Within RPBE on r²SCAN geometries, one impact of a neutral 25 eV He atom on initially bare Si(100), with buckled dimers (p(2×2)), after adding 13.5 F per nm² (incident along the normal, on a line that passes 0.72 Å from F 1.0 Å above the top and 1.81 Å from Si 0.2 Å below the top, slab at 0 K) (remark: not checked against measurements; one trajectory, not a mean; too near zero to tell its sign) is found to have a lasting energy change (of the relaxed slab and whatever left it, at rest, over the untouched slab and the free projectile) of 0.23 eV.

One impact of a neutral 50 eV Ar atom on SiO₂ α-quartz (0001) with 9.7 geminal Si–OH per nm², following replacement of 6.3 OH per nm² with F (perpendicular impact, aimed 0.42 Å laterally from a surface F at the very top and 1.70 Å from a H atom 0.1 Å beneath the top, 0 K slab) was studied in r²SCAN+rVV10 on r²SCAN geometries (remark: not checked against measurements; a longer run might end differently; one trajectory, not a mean), where its lasting energy change (of the relaxed slab and whatever left it, at rest, over the untouched slab and the free projectile) equals 0.29 eV.